1. SnHfMn2O6 (R3, #146): r2SCAN+U bulk modulus 185 GPa
2. AgNaC2 (P4/mmm, #123): r²SCAN bulk modulus 42 GPa
3. In2Nb3ScC2 (P3m1, #156): r²SCAN bulk modulus 147 GPa
4. Ca4CN4 (Pnma, #62): r²SCAN bulk modulus 72 GPa
5. Ga4InPt3Sr2 (P-4m2, #115): r²SCAN bulk modulus 92 GPa
6. CoFe3 (Pmma, #51): r²SCAN bulk modulus 197 GPa
7. CuCoSr2P2 (P-6m2, #187): r²SCAN bulk modulus 68 GPa
8. InBi4S7 (Cm, #8): r2SCAN+rVV10 bulk modulus 42 GPa
9. Ga2Ca5Sb6 (Pbam, #55): r2SCAN+rVV10 bulk modulus 44 GPa [lab value: bulk modulus = 40.9 GPa (speed of sound)]
10. Nb2Ni3Si (R-3m): r²SCAN bulk modulus 224 GPa
11. AlZn3Au4 (I4/mmm, #139): r²SCAN bulk modulus 137 GPa
12. CaZrMn4Si4 (P4/mmm): r²SCAN bulk modulus 128 GPa